compound	symmetry	system	functional	result
Hg₂Cd₃Se₂Te₃	Cm	Sb_{Te} (next to 4 Cd), 1 in every 9 substituted	r2SCAN meta-GGA	ΔE_sub 1.7 eV
Ga₃Co₄Cr	P4/mmm	-	DFT (PBEsol)	density of states within about 0.4 eV of the Fermi energy 0.719 states/eV per atom; shear modulus (VRH average) 75.75 GPa; VRH Young's modulus 202.8 GPa; second-order elastic constant C11 269.5 GPa; second-order elastic constant C12 164.7 GPa; second-order elastic constant C13 194.2 GPa
ReSrO₃	C2/m	-	HSE06 hybrid DFT	unit cell dimension a 12.71 Å; cell parameter along the b axis 5.765 Å; c-axis lattice parameter 4.295 Å
CdLi₂Ge(1 1 0) slab	Fm3̄m	9.0-Å-thick slab	DFT (PBEsol)	γ_surf 0.5 J m-2